## m-HfO2, Fe interstitial (Fe_{i}), net spin 4 μB at charge +2 and 3 μB at charge +1
hybrid DFT (HSE06) results
remark: the host also self-traps holes; such barriers missed their lab check, and real ones can be far lower
Eb,p (classical, CC diagram, q = +1 before capture): 1.69 eV
activation barrier for capture of a hole at charge +1, Marcus model: 1.71 eV